Calculations on Be1 Cu2 Ge1 Se4 in No. 82 with r2SCAN meta-GGA yield a density of 5.38 g/cc, an E_compound − E_competing phases of 8 meV atom⁻¹ and a cohesion energy of 3.66 eV/atom.
With GGA-PBEsol, we obtain for Ba1 Ge2 Ru2 in No. 139 a density of 7.93 g/cc, an E_compound − E_competing phases of 10 meV atom⁻¹ and a total density of states (TDOS) at E_F of 0.39 per eV per atom.
With r2SCAN meta-GGA, we obtain for Sc4Si7 in P-6m2 a density of 3.37 g/cc, an E_compound − E_competing phases of 61 meV atom⁻¹, a cohesion energy of 5.00 eV/atom and a total density of states (TDOS) at E_F of 0.21 per eV per atom.
With r2SCAN meta-GGA, we obtain for In1 K1 Na1 O4 Sc1 in No. 160 a density of 4.56 g/cc, an E_compound − E_competing phases of 13 meV atom⁻¹ and a cohesion energy of 4.92 eV/atom.
Calculations on Al1 F5 H1 K2 O1 in No. 3 with r²SCAN+rVV10 yield a density of 2.70 g/cc, an E_compound − E_competing phases of 76 meV atom⁻¹ and a cohesion energy of 4.47 eV/atom.
With r2SCAN meta-GGA, we obtain for MgSn3Sb3As in Pm-3m a density of 6.31 g/cc, an E_compound − E_competing phases of 176 meV atom⁻¹, a cohesion energy of 2.76 eV/atom and a total density of states (TDOS) at E_F of 0.53 per eV per atom.
Calculations on Ru2 Sb1 Ti1 in No. 139 with r²SCAN+rVV10 yield a density of 10.08 g/cc, an E_compound − E_competing phases of 82 meV atom⁻¹, a cohesion energy of 5.76 eV/atom and a total density of states (TDOS) at E_F of 0.41 per eV per atom.
Calculations on Hf2Ni2GaAs in I-42d with r2SCAN meta-GGA yield a density of 10.40 g/cc, an E_compound − E_competing phases of -7 meV atom⁻¹ and a cohesion energy of 5.42 eV/atom.
Calculations on Co1 O8 Ta2 Ti1 in No. 71 with r²SCAN+U yield a density of 7.37 g/cc and an E_compound − E_competing phases of 40 meV atom⁻¹.
Calculations on Hf1 N2 Ta2 in No. 194 with r2SCAN meta-GGA yield a density of 14.93 g/cc, a cohesion energy of 7.66 eV/atom and a total density of states (TDOS) at E_F of 0.222 per eV per atom.
With r2SCAN meta-GGA, we obtain for Bi1 Ir1 S1 in No. 198 a density of 12.15 g/cc, an E_compound − E_competing phases of -29 meV atom⁻¹ and a cohesion energy of 4.44 eV/atom. In experiments on it, the density is 12.41 g/cm³ (pyrite type, 298 K, ordered, X-ray density).
With r2SCAN meta-GGA, we obtain for Bi1 Na2 S4 Sb1 in No. 2 a density of 4.40 g/cc and a cohesion energy of 3.16 eV/atom.